Calculated properties

According to r²SCAN, Au substituting for Cu (site 4 of 4) in Cu11Al [P-62m] (1 in 33) (remark: doubtful) has an average DOS within approximately ±0.4 eV of the Fermi level of 0.264 states/eV per atom.

At the GGA-PBEsol level, Bi incorporated on the Te sublattice (BiTe) (site 2 of 4) in orthorhombic Tl2SnTe5 [Fmmm] (1 of 20 replaced) (remark: doubtful: the k-mesh, or the interpolation on it, may be too coarse) shows a cell parameter a of 11.62 Å and a b lattice parameter of 11.70 Å.

At the r²SCAN level, the monoclinic MnNi4Ge (1 0 0) surface [C2/m] (7.5 Å thick) shows a net spin moment of 0.96 μB per atom.

At the PBEsol+D3(BJ) level, the (100) surface of KP [P212121] (9.0 Å film) shows an E_vac − E_VBM of 2.53 eV.